{"compound": "(101)-oriented alpha-cristobalite SiO2 with 4.9 Q3 Si-OH surface sites per nm²", "system": "band of the Si-O stretch of OH bonded to Si (mixed with the bend of OH bonded to Si; motion of the slab's own bonds; 4 modes per cell) at the reacting site before the step O-H* + Hf(MeCp)2Me(OMe) → O-Hf(MeCp)2(OMe)* + CH4, 1.6 nm² cell", "method": "PBEsol", "remark": "not checked against measurements", "infrared intensity per cell for polarization perpendicular to the surface [km/mol]": 300}